Ca in a 250 nm thick Ga$_{21}$In$_{15}$N$_{36}$ layer doped to 3 × 10¹⁶ cm⁻³ was studied in drift-diffusion with HSE06 capture coefficients and PBE+U band edges corrected to HSE06, where its V$_{OC}$ equals 1.49 V.